Calculated properties

## B1 N4 Zr5 (I4/m), substitutional Ti impurity at the Zr site (TiZr) (next to 1 B and 5 N), 1 of 15 replaced
optB88-vdW results
remark: doubtful: it includes the strain energy of another functional's geometry
substitutional energy: 0.50 eV

## Al1 N6 Sc3 Y2 (C2), substitutional Hf impurity at the Sc site (HfSc) (site 2 of 3), 1 of 9 replaced
DFT-HSE06 results
remark: doubtful
substitutional energy: 0.06 eV

## As2 Fe1 Zr6 (P31m), substitutional Si impurity at the As site (SiAs), 1 of 6 replaced
DFT-HSE06 results
substitutional energy: 1.08 eV

## nickel(II) tungstate (P2/c), substitutional P impurity at the O site (PO) (next to 1 Ni and 2 W), 1 of 16 replaced
optPBE-vdW results
remark: not the ground state; doubtful: it includes the strain energy of another functional's geometry
substitutional energy: 4.48 eV

## Al4AsSb3 (I-42m), Sn substituting for Al (site 1 of 2), 1 in 16
DFT-PBEsol results
substitutional energy: 1.00 eV

## Hf1 Mo1 Nb2 (F-43m), substitutional Ta impurity at the Hf site (TaHf), 1 of 8 replaced
DFT-PBEsol results
substitutional energy: -0.37 eV

## Al1 As3 In4 N2 (Cm), substitutional Cd impurity at the In site (CdIn) (next to 4 As), 1 of 12 replaced
DFT-HSE06 results
substitutional energy: 0.65 eV

## Cd1 Hg2 S3 (Cc), substitutional P impurity at the S site (PS) (site 3 of 3), 1 of 18 replaced
r2SCAN+D3(BJ) results
substitutional energy: 1.81 eV

## Sc5 Si6 (P2/m), substitutional Mg impurity at the Sc site (MgSc) (site 2 of 3), 1 of 20 replaced
DFT-HSE06 results
substitutional energy: 2.12 eV

## huntite-type EuAl3B4O12, substitutional S impurity at the O site (SO) (site 2 of 3), 1 of 24 replaced
SevenNet-l3i5 (machine-learned potential) results
substitutional energy: 4.68 eV

## Hg1 Mg2 Te4 Zn1 (P-4m2), substitutional Ga impurity at the Zn site (GaZn), 1 of 4 replaced
DFT-r2SCAN results
remark: doubtful
substitutional energy: 0.92 eV

## La2 Te5 (P2_1/m), substitutional Cl impurity at the Te site (ClTe) (site 5 of 5), 1 of 20 replaced
r2SCAN+D4 results
remark: doubtful: it includes the strain energy of another functional's geometry
substitutional energy: -0.45 eV

## B1 Sc6 Se5 (C2/m), substitutional S impurity at the Se site (SSe) (site 3 of 3), 1 of 15 replaced
DFT (LDA) results
remark: doubtful: it includes the strain energy of another functional's geometry
substitutional energy: -0.67 eV

## Br4 Cd1 Na2 (Cmmm), substitutional Pb impurity at the Na site (PbNa), 1 of 8 replaced
DFT-PBEsol results
substitutional energy: 3.25 eV

## ZrTiTa2Si8 (Pmm2), Mn substituting for Ti, 1 in 4
SevenNet-0 (machine-learned potential) results
substitutional energy: 1.57 eV

## Cu2 Mg1 Se4 Sn1 (Pmn2_1), substitutional Zn impurity at the Cu site (ZnCu), 1 of 8 replaced
PBEsol+D3(BJ) results
remark: doubtful: it includes the strain energy of another functional's geometry
substitutional energy: -0.38 eV